[r2SCAN+rVV10] trigonal YPt₂B (P3₂12), Pd_Pt, 1 in 18: calculated gap between filled and empty levels = 0.000 eV
[HSE06] hexagonal Mo₄GaGeC₂ (P6̄m2), (112̄0) slab, 6.2 Å film: work function = 4.06 eV
[r²SCAN] trigonal RaCoTeO₆ (P312), neutral Cuᵢ, 27-atom cell: density of states within about 0.4 eV of the Fermi level = 0.200 states/eV per atom, spin polarisation near the Fermi level = -79.86 %, net spin moment of the cell = 2.001 μB, largest spin moment on one atom = 0.560 μB
[PBEsol] FrHPo (Amm2), (010) surface, 9.4 Å film: surface energy = 0.18 J/m2
[PBEsol] triclinic CuNbO₃ (P1̄): lowest optical phonon at the zone centre (negative if imaginary) = 78.65 cm⁻¹
[HSE06] monoclinic In₆NAs₅ (Cm), neutral V_In (site 2 of 4), 36-atom cell, from the pure elements (remark: doubtful: it includes the strain energy of another functional's geometry): formation energy = 3.77 eV
[HSE06] LiSnBr3 (P21/m), (010) surface, 6.5 Å film: ionization potential = 6.54 eV
[optB88-vdW] tetragonal Ca₂YAg (P4mm) (remark: doubtful: it includes the strain energy of another functional's geometry): formation energy = -0.13 eV/atom